{"compound": "carbon tet (CCl4)", "space_group": "Cmc2_1", "method": "r2SCAN+D3(BJ)", "remark": "doubtful", "hole conductivity effective mass (directional harmonic mean) [mₑ]": 2.392}
{"compound": "AuInGeSe2S2", "space_group": "C2", "system": "uniaxial strain ε = -1.6% along [100]", "method": "GLLB-SC", "hole conductivity effective mass (directional harmonic mean) [mₑ]": 0.314}
{"compound": "Cs2PdO2", "space_group": "Immm", "method": "LMBJ", "hole conductivity effective mass (directional harmonic mean) [mₑ]": 1.733}
{"compound": "As4SO7", "space_group": "P-1", "method": "rev-vdW-DF2", "remark": "doubtful", "hole conductivity effective mass (directional harmonic mean) [mₑ]": 1.543}
{"compound": "monoclinic benzene (C6H6)", "space_group": "P2_1/c", "system": "P = 1 GPa", "method": "r2SCAN+rVV10", "remark": "doubtful", "hole conductivity effective mass (directional harmonic mean) [mₑ]": 2.307}
{"compound": "Al5As3Se3", "space_group": "Pmm2", "system": "P = 1.5 GPa", "method": "DFT (PBEsol)", "hole conductivity effective mass (directional harmonic mean) [mₑ]": 0.794}
{"compound": "carbon dioxide-I", "system": "P = 1 GPa", "method": "HSEsol", "remark": "doubtful", "hole conductivity effective mass (directional harmonic mean) [mₑ]": 4.197}
{"compound": "Zn4HgSeTe4", "space_group": "P1", "system": "+0.8% (001) biaxial strain", "method": "DFT (r2SCAN)", "hole conductivity effective mass (directional harmonic mean) [mₑ]": 0.195, "strain energy Es [meV per atom]": 0.826, "direction-averaged in-plane stress σip (positive for tension) [GPa]": 0.618}
{"compound": "Li2MnCl4", "space_group": "I-4", "method": "hybrid DFT (HSE06)", "hole conductivity effective mass (directional harmonic mean) [mₑ]": 2.398, "highest spin moment of any atom [μ_B]": 4.544}
{"compound": "C7H3F2N", "space_group": "P2_1/m", "system": "P = 1 GPa", "method": "HSE06+D3(BJ)", "remark": "doubtful", "hole conductivity effective mass (directional harmonic mean) [mₑ]": 2.615}
{"compound": "C4Br2F6Te", "space_group": "C2/c", "method": "rVV10", "remark": "doubtful", "hole conductivity effective mass (directional harmonic mean) [mₑ]": 2.278}
{"compound": "TeAsBr", "space_group": "C2/m", "system": "on the lattice of TeAsI", "method": "HSE06+D3", "remark": "doubtful", "hole conductivity effective mass (directional harmonic mean) [mₑ]": 0.885}
{"compound": "C23H12F3NO6Se4", "space_group": "P-1", "method": "r2SCAN+D3(BJ)", "hole conductivity effective mass (directional harmonic mean) [mₑ]": 3.131}
{"compound": "CaMg5Se6", "space_group": "C2/m", "system": "+1.6% (100) biaxial strain", "method": "r2SCAN-L", "hole conductivity effective mass (directional harmonic mean) [mₑ]": 0.448, "strain energy Es [meV per atom]": 4.159, "direction-averaged in-plane stress σip (positive for tension) [GPa]": 2.019}
{"compound": "SrPtO3", "space_group": "P6322", "system": "on the lattice of CaPtO3", "method": "DFT (r2SCAN)", "hole conductivity effective mass (directional harmonic mean) [mₑ]": 1.946}
{"compound": "Pb2MgZnTe4", "space_group": "Pm", "method": "MS2", "hole conductivity effective mass (directional harmonic mean) [mₑ]": 0.495}
{"compound": "M'-yttrium orthotantalate", "system": "+2.4% [010]/[001] shear strain", "method": "MGGAC", "hole conductivity effective mass (directional harmonic mean) [mₑ]": 1.992}
{"compound": "MgSn2I6", "space_group": "C2/m", "system": "using the MgGe2I6 cell parameters", "method": "MS-PBEl", "hole conductivity effective mass (directional harmonic mean) [mₑ]": 1.050}
{"compound": "Pb3ZrTiSnO9", "space_group": "Cm", "system": "-1.5% (010) biaxial strain", "method": "DFT (r2SCAN)", "hole conductivity effective mass (directional harmonic mean) [mₑ]": 0.695, "strain energy Es [meV per atom]": 4.764, "direction-averaged in-plane stress σip (positive for tension) [GPa]": -3.563}
{"compound": "NaInHfF6", "space_group": "P312", "system": "+2% (10-10) biaxial strain", "method": "DFT (PBEsol)", "hole conductivity effective mass (directional harmonic mean) [mₑ]": 1.594, "strain energy Es [meV per atom]": 0.571, "direction-averaged in-plane stress σip (positive for tension) [GPa]": 0.518}
{"compound": "MgBeSi2As4", "space_group": "I-4", "system": "-2% biaxial strain in the (001) plane", "method": "mBEEF", "hole conductivity effective mass (directional harmonic mean) [mₑ]": 0.297, "strain energy Es [meV per atom]": 6.755, "direction-averaged in-plane stress σip (positive for tension) [GPa]": -2.605}
{"compound": "C4HN5", "space_group": "P21/c", "system": "+0.5% uniaxial strain along [100]", "method": "r2SCAN+D3(BJ)-ATM", "hole conductivity effective mass (directional harmonic mean) [mₑ]": 5.665, "strain energy Es [meV per atom]": 0.006, "uniaxial normal stress (compression negative) [GPa]": 0.052}
{"compound": "Ga2TeSe2", "space_group": "P1", "method": "DFT (PBEsol)", "hole conductivity effective mass (directional harmonic mean) [mₑ]": 0.265}
{"compound": "Al2NbVO8", "space_group": "Pmma", "system": "+2.4% biaxial strain in the (001) plane, other dimensions held", "method": "DFT (PBEsol)", "hole conductivity effective mass (directional harmonic mean) [mₑ]": 1.582}